compound & method & remark & 0 K thermochemical threshold energy [eV] \\
\hline
the gas-phase dissociative ionization e⁻ + SnMe2F → SnMeF + CH3⁺ + 2 e⁻ & PBE0-D3(BJ)//ωB97X-D3(BJ) & not checked against measurements & 11.34 \\
the gas-phase dissociative ionization e⁻ + TeO(OH) → Te(OH)⁺ + O + 2 e⁻ & PBE0-D3(BJ)//ωB97X-D3(BJ) & not checked against measurements & 12.34 \\
Sn(O$_2$CH)⁻ (rearranged structure) + O$_2$CH product channel of electron attachment to Sn(O$_2$CH)$_2$ in the gas phase & PBE0-D3(BJ)//ωB97X-D3(BJ) & not checked against measurements & 3.05 \\
SiFI2⁻ formation by electron attachment to gas-phase SiF2I2 with loss of a neutral fluorine atom & B2GP-PLYP-D3(BJ)//ωB97X-D3(BJ) & not checked against measurements & 3.34 \\